Within r2SCAN meta-GGA, the perfect screw dislocation in BP (boron phosphide) (space group No. 216) (b = 1/2⟨110⟩, line direction ⟨110⟩, lowest-energy core found, periodic dislocation dipole, core separation 16 Å) (remark: not checked against measurements) is found to have a shortest B-P bond (at the core) of 1.87 Å, a longest B-P bond (at the core) of 2.12 Å, a P-P bond length (at the core) of 2.36 Å and a B-B bond length (at the core) of 1.88 Å.